Ni3GeTe2 (space group P63/mmc), nanosheet, 2 ML
functional: r2SCAN+D3(BJ)
N(E) within ~0.2 eV of EF: 0.543 states/eV per atom

PtB (space group P-3m1), (10-10) slab, 13.3 Å slab
functional: MS-B86bl
N(E) within ~0.2 eV of EF: 0.209 states/eV per atom